interstitial H near the interface of pseudomorphic Si on Si0.75Ge0.25(001), 2.7 Å into the Si0.75Ge0.25 from interface 1, bonded to 2 Si at charge +1, bonded to 1 Si at charge -1 by TASK (remark: one site in one model; shallow levels aren't counted) -> equilibrium charge state with E_F = E_VBM of Si₀.₇₅Ge₀.₂₅ 1 e, equilibrium charge state with E_F at the conduction band edge of Si₀.₇₅Ge₀.₂₅ -1 e
(V_O + H) complex near the SiO₂/Si₀.₇₅Ge₀.₂₅(001) interface with Si₀.₇₅Ge₀.₂₅ coherently strained to Si, 1.8 Å into the amorphous SiO2 from interface 1 by HISS (remark: one site in one model; shallow levels aren't counted; its depth differs with its charge) -> equilibrium charge state with E_F = E_VBM of Si₀.₇₅Ge₀.₂₅ 1 e, equilibrium charge state with E_F at the conduction band edge of Si₀.₇₅Ge₀.₂₅ -1 e